DFT results

With GGA-PBEsol, we obtain for orthorhombic platinum monogermanide(010) surface (5.5-Å-thick slab) a density of states within about 0.2 eV of the Fermi energy of 0.455 states/eV per atom. Calculations on TaMoN2(10-10) surface [P-3m1] (5.0-Å-thick slab) with GGA-PBE (remark: doubtful) yield a density of states within about 0.2 eV of the Fermi energy of 0.347 states/eV per atom. Calculations on a (110) film of CoFe (about 10 Å thick) with GGA-PBEsol yield a density of states within about 0.2 eV of the Fermi energy of 0.678 states/eV per atom and a maximum atom-resolved spin moment of 2.856 μB. With GGA-PBE, we obtain for Si2CGe(11-20) surface [R3m] (8.3-Å-thick slab) a density of states within about 0.2 eV of the Fermi energy of 0.288 states/eV per atom. With GGA-PBE, we obtain for CoNiCu(110) surface [I4mm] (7.0-Å-thick slab) a density of states within about 0.2 eV of the Fermi energy of 1.062 states/eV per atom, a DOS spin polarization near E_F of -65.62 % and a maximum atom-resolved spin moment of 1.882 μB. With GGA-PBE, we obtain for TaAl(010) surface [Cmmm] (6.3-Å-thick slab) a density of states within about 0.2 eV of the Fermi energy of 0.632 states/eV per atom. With GGA-PBE, we obtain for NbMoN2(11-20) surface [P-6m2] (5.8-Å-thick slab) a density of states within about 0.2 eV of the Fermi energy of 0.636 states/eV per atom. With GGA-PBEsol, we obtain for the (001) surface of rock-salt InN [Fm-3m] (20.9 Å film) a density of states within about 0.2 eV of the Fermi energy of 0.048 states/eV per atom. Calculations on TaMoGe2Si2 [C2/m] with GGA-PBE yield a density of states within about 0.2 eV of the Fermi energy of 0.278 states/eV per atom. With GGA-PBE, we obtain for WC-type niobium nitride(11-20) surface [P-6m2] (4.4-Å-thick slab) a density of states within about 0.2 eV of the Fermi energy of 0.928 states/eV per atom. With GGA-PBEsol, we obtain for AuCoAs2 [P-3m1] a density of states within about 0.2 eV of the Fermi energy of 0.727 states/eV per atom and an avg. Fermi velocity v_F of 3.961 10⁵ m/s. Calculations on YRe2(10-10) surface [P6_3/mmc] (14.1-Å-thick slab) with r²SCAN yield a density of states within about 0.2 eV of the Fermi energy of 0.681 states/eV per atom.